formula  space group  theory  remark  energy relative to the Fmm2 ordering [meV/atom]
orthorhombic Cd2Zn2SeTe3  Amm2  HSE06  -  6.996
AgAuAl  Amm2  SCAN  doubtful: it includes the strain energy of another functional's geometry  11.25
monoclinic Cu2CdGeS2Te2  C2  PET-OMat-S (machine-learned potential)  -  14.02
monoclinic Cu2HgSiSe2Te2  C2  HSE06  doubtful: it includes the strain energy of another functional's geometry  18.31